Simulation summary

largely disordered CdNi in contact with Al$_2$O$_3$, interfacial oxygen 2 nm⁻²
functional: r²SCAN
remark: a learned potential made the glass
separated-electrode WF: 4.596 eV
work of adhesion W$_{ad}$ for rigid separation: 1.712 J m-2

BaSrTi$_2$O$_6$(110) [perovskite (100)] covered by tetragonal PbTiO$_3$(100)
functional: r2SCAN+rVV10 with HSE06 band edges
valence band step from BaSrTi$_2$O$_6$ to PbTiO$_3$: 0.80 eV
conduction band step from BaSrTi$_2$O$_6$ to PbTiO$_3$: 0.36 eV

crystalline Mo3Zn on amorphous ZrO2 with 4.5 O/nm² between them
functional: r²SCAN
remark: a learned potential made the glass
separated-electrode WF: 5.381 eV
work of adhesion W$_{ad}$ for rigid separation: 2.918 J m-2

Fd-3m LaRu2(111) on C2/m Lu2Si2O7(110)
functional: r2SCAN+rVV10
shortest film–substrate distance: 2.20 Å
potential step due to the interface dipole: -0.29 eV

Au(111)/Sr-terminated orthorhombic perovskite-structured SrHfO$_3$(010) interface
functional: r2SCAN+rVV10
interfacial spacing d: 2.76 Å

Ti$_2$AlC(0001) grown on SnTe(111)
functional: r2SCAN+rVV10
shortest film–substrate distance: 2.68 Å
potential step due to the interface dipole: 1.02 eV

SrMoO$_4$(001) grown on As$_2$Te$_3$(001)
functional: r2SCAN+rVV10
ideal work of separation: 0.29 J m-2
shortest film–substrate distance: 2.90 Å
potential step due to the interface dipole: 0.08 eV

Ru(0001) on In2O3(0001) (corundum structure)
functional: r2SCAN+rVV10 with HSE06 band edges
n-type Schottky barrier height: -0.09 eV